Calculated properties

[r2SCAN] ZnInGaO4 (R3m), Au on Ga's site (remark: this charge state isn't settled): shortest Au–O bond length, q = 0 = 1.99 Å, magnitude of the Au displacement from its lattice site for defect charge 0 = 0.05 Å, shortest Au–O bond length, q = -1 = 2.08 Å, magnitude of the Au displacement from its lattice site for defect charge -1 = 0.10 Å